First-principles data

Calculations on Zr2Mn3Co3Ir2 (Imm2, no. 44) with DFT-r2SCAN yield a density of 10.32 g/cm³, a cohesive energy of 5.39 eV/atom and a states at Fermi level of 0.30 per eV per atom. Calculations on Na(NH3)NH2 (Pmn21) with DFT-r2SCAN yield a density of 1.29 g/cm³, an energy above competing phases of 12 meV/atom and a cohesive energy of 3.16 eV/atom. With PBE0, we obtain for CrF2 (P21/c, no. 14) a calculated least direct gap of 4.86 eV and a density of 3.73 g/cm³. Measurements on it find a density of 3.79 g/cm³ (monoclinic). Calculations on Na2Sn3O7 (C2/m, no. 12) with r2SCAN+rVV10 yield a formation energy of -1.86 eV per atom. With r2SCAN+rVV10, we obtain for FeRhReO6 (P-421m, no. 113) a largest atomic moment of 3.73 μB, a magnetisation of 0.00 T and a lead of parallel spins over the best other order of -96.1 meV per magnetic atom. With HSE06+D3, we obtain for ordered CuI0.75Br0.25 (P-43m, no. 215) a volume of 25.4 Å³ per atom. With r2SCAN+rVV10, we obtain for Mg2ScAlSe5 (P3m1, no. 156) a magnetic moment of 0.00 μB per atom. With DFT-r2SCAN, we obtain for Ho6Hf2N7 (Fm-3m, no. 225) (remark: 4f moments left out) a magnetic moment of 0.00 μB per atom. Calculations on Ba3Dy4O9 (R32, no. 155) with DFT-HSE06 yield a density of 7.37 g/cm³. With r2SCAN+rVV10, we obtain for NdC4SeI (P-3m1, no. 164) a formation energy of -0.81 eV per atom. Calculations on TiMnOsSi (F-43m, no. 216) with DFT-PBE yield a formation energy of -0.54 eV per atom. Calculations on Ge3O4F4 (P2/m, no. 10) with DFT-r2SCAN yield a magnetic moment of 0.00 μB per atom. Calculations on MnTa3N4 (P2/c, no. 13) with DFT-r2SCAN yield a largest atomic moment of 3.97 μB, a magnetisation of 0.01 T and a size of the spin polarisation at Fermi level of 18 %. With DFT-PBE, we obtain for Tb2PdCd (Fm-3m) (remark: 4f levels left out) a calculated band gap of 0.00 eV. Calculations on RaMn2Bi2 (I4/mmm) with DFT-r2SCAN yield a volume of 31.2 Å³ per atom. With DFT-PBE, we obtain for NdNiGa (Pnma, no. 62) a formation energy of -0.56 eV per atom. Calculations on Hf5Ni8Ga3 (Pm-3m, no. 221) with DFT-PBE yield a density of 11.05 g/cm³, an energy above competing phases of 115 meV/atom, a cohesive energy of 5.34 eV/atom and a states at Fermi level of 0.68 per eV per atom. With r2SCAN+rVV10, we obtain for Cs2SrMgBi2 (P21/m, no. 11) a density of 5.49 g/cm³, an energy above competing phases of 74 meV/atom and a cohesive energy of 2.44 eV/atom. With r2SCAN+U, we obtain for trirutile-type Li2MoF6 (P42/mnm, no. 136) a spin polarisation of a current along its best direction of 0.0 %, a largest altermagnetic splitting of 0.00 eV, a mean altermagnetic splitting of 0.000 eV and a lead of the best altermagnetic order over the best other of 0.0 meV per magnetic atom. With r2SCAN+U, we obtain for FePO4 (C2/c, no. 15) a formation energy of -2.19 eV per atom. In experiments on FePO4 (phase not stated), the formation enthalpy is -1297 kJ/mol. With DD-RSH-CAM with spin-orbit coupling, we obtain for Mg2ZnP2 (P-3m1) a calculated excess of the least direct gap over the band gap by DD-RSH-CAM of 0.94 eV. Calculations on SrCdO2 (R-3m, no. 166) with DFT-HSE06 yield a formation energy of -1.88 eV per atom. Calculations on MgNi3O4 (Pm-3m, no. 221) with r2SCAN+U yield a density of 5.99 g/cm³ and an energy above competing phases of -4 meV/atom. Calculations on KClF2 (P4/mmm, no. 123) with DFT-HSE06 yield a calculated band gap of 4.14 eV. With DFT-r2SCAN, we obtain for Co2Ni3Zn5 (P4mm, no. 99) a density of 8.70 g/cm³, an energy above competing phases of 40 meV/atom, a cohesive energy of 3.22 eV/atom and a states at Fermi level of 0.43 per eV per atom. Calculations on CuH2F4 (P21/c, no. 14) with DFT-r2SCAN yield a volume of 9.7 Å³ per atom. With DFT-r2SCAN, we obtain for AuBi2I (P-3m1, no. 164) a magnetic moment of 0.00 μB per atom. Calculations on Ba2Co2O5 (Cc, no. 9) with DFT-r2SCAN yield a magnetic moment of 0.00 μB per atom. Calculations on RbCoPd4 (Cmmm, no. 65) with DFT-r2SCAN yield a largest atomic moment of 2.37 μB, a magnetisation of 0.00 T, a size of the spin polarisation at Fermi level of 0.0 % and a lead of parallel spins over the best other order of -5 meV per magnetic atom. Calculations on YBCS (Immm) with DFT-r2SCAN yield a magnetic moment of 0.00 μB per atom. Calculations on Li4CuAlS4 (I-42m) with DFT-PBE yield a formation energy of -1.06 eV per atom. With DFT-PBE, we obtain for HgIn2S4 (Fd-3m, no. 227) a magnetic moment of 0.00 μB per atom.